tetragonal (P42/nmc) ZrO2 with Lu on 6.25% of the cation sites and Ta on 6.25% of the cation sites, stress-free, one quasi-random Zr28Lu2Ta2O64 cell / r2SCAN+rVV10 / effective coordination number of O 3.2 / average bond length of O 2.145 Å
monoclinic (P21/c) Hf0.5Zr0.5O2 with Ga on 6.25% of the cation sites and compensating vacancies on 1.56% of the O sites, clamped to the polar phase's (001) plane at -2% biaxial strain, in its own lowest orientation, one quasi-random Hf15Zr15Ga2O63 cell / r2SCAN+rVV10 / effective coordination number of O 3.3 / average bond length of O 2.104 Å
monoclinic (P21/c) Hf0.5Zr0.5O2 with Y on 6.25% of the cation sites and compensating vacancies on 1.56% of the O sites, stress-free, one quasi-random Hf15Zr15Y2O63 cell / r2SCAN+rVV10 / effective coordination number of O 3.4 / average bond length of O 2.137 Å
orthorhombic antipolar HfO2 (space group No. 61, Pbca) containing aluminum on 3.12% and tantalum on 3.12% of its cation sites, relaxed lattice parameters and positions (zero stress), one Hf30AlTaO64 SQS, no configurational averaging / r2SCAN+rVV10 / effective coordination number of O 3.4 / average bond length of O 2.122 Å
(Ba, Nb)-codoped t-ZrO2 (P42/nmc) with dopants on 3.12% and 6.25% of cation sites, respectively, relaxed lattice parameters and positions (zero stress), one Zr29Nb2BaO64 SQS, no configurational averaging / r2SCAN+rVV10 (remark: the tetragonal cell is distorted, and is tetragonal only on average) / effective coordination number of O 3.1 / average bond length of O 2.137 Å
HfO2 (polar orthorhombic, Pca2_1) co-doped with Gd on 6.25% and Si on 3.12% of cation sites, with charge-compensating vacancies on 1.56% of the O sublattice, relaxed lattice parameters and positions (zero stress), one Hf29Gd2SiO63 SQS, no configurational averaging / r2SCAN+rVV10 / effective coordination number of O 3.2 / average bond length of O 2.100 Å
Hf0.5Zr0.5O2 + 18.8 at.% Y (cation basis), orthorhombic Pbca, antipolar, with 4.69% of O sites empty to balance the dopant charge, relaxed lattice parameters and positions (zero stress), one Hf13Zr13Y6O61 SQS, no configurational averaging / r2SCAN+rVV10 (remark: the antipolar phase is strongly distorted; a more distorted form of the stress-free antipolar phase is lower) / effective coordination number of O 3.4 / average bond length of O 2.154 Å
polar o-ZrO2 co-doped on the cation sublattice with In (12.5%) and Ta (12.5%), relaxed lattice parameters and positions (zero stress), one Zr24In4Ta4O64 SQS, no configurational averaging / r2SCAN+rVV10 / effective coordination number of O 3.3 / average bond length of O 2.130 Å
tetragonal (P42/nmc) HfO2 co-doped with Gd on 6.25% and Sc on 6.25% of the cation sites, with compensating vacancies on 3.12% of the O sites, relaxed lattice parameters and positions (zero stress), one Hf28Gd2Sc2O62 SQS, no configurational averaging / r2SCAN+rVV10 (remark: the tetragonal cell is distorted, and is tetragonal only on average) / effective coordination number of O 3.5 / average bond length of O 2.144 Å
non-polar orthorhombic (Pbcn) Hf0.5Zr0.5O2 with Si on 12.5% of the cation sites, stress-free, one quasi-random Hf14Zr14Si4O64 cell / r2SCAN+rVV10 / effective coordination number of O 2.8 / average bond length of O 2.037 Å
charge-compensated Ba-doped tetragonal Hf0.75Zr0.25O2 (P42/nmc) with Ba on 3.12% of cation sites and vacancies on 1.56% of O sites, relaxed lattice parameters and positions (zero stress), one Hf23Zr8BaO63 SQS, no configurational averaging / r2SCAN+rVV10 (remark: the tetragonal cell is distorted, and is tetragonal only on average) / effective coordination number of O 3.4 / average bond length of O 2.146 Å
charge-compensated La-doped tetragonal Hf0.5Zr0.5O2 (P42/nmc) with La on 18.8% of cation sites and vacancies on 4.69% of O sites, relaxed lattice parameters and positions (zero stress), one Hf13Zr13La6O61 SQS, no configurational averaging / r2SCAN+rVV10 (remark: the tetragonal cell is distorted, and is tetragonal only on average; nearer to cubic than to tetragonal) / effective coordination number of O 3.3 / average bond length of O 2.168 Å
cation-anion co-doped bulk AlN in the graphite-like hexagonal phase (sheets held planar, Zn replacing 2.08% of cations and O replacing 2.08% of anions), relaxed lattice parameters and positions (zero stress), one Al47ZnN47O SQS, no configurational averaging / r2SCAN+rVV10 / effective coordination number of O 4.0 / average bond length of O 1.960 Å
monoclinic (P21/c) Hf0.5Zr0.5O2 with Co on 3.12% of the cation sites and compensating vacancies on 1.56% of the O sites, stress-free, one quasi-random Zr16Hf15CoO63 cell / r2SCAN+rVV10 / effective coordination number of O 3.4 / average bond length of O 2.131 Å
monoclinic (P21/c) HfO2 with La on 12.5% of the cation sites and Mo on 6.25% of the cation sites, stress-free, one quasi-random Hf26La4Mo2O64 cell / r2SCAN+rVV10 (remark: the monoclinic phase is strongly distorted) / effective coordination number of O 2.9 / average bond length of O 2.096 Å
polar orthorhombic (Pca21) ZrO2 with Sc on 12.5% of the cation sites and Ta on 12.5% of the cation sites, stress-free, one quasi-random Zr24Sc4Ta4O64 cell / r2SCAN+rVV10 / effective coordination number of O 3.3 / average bond length of O 2.126 Å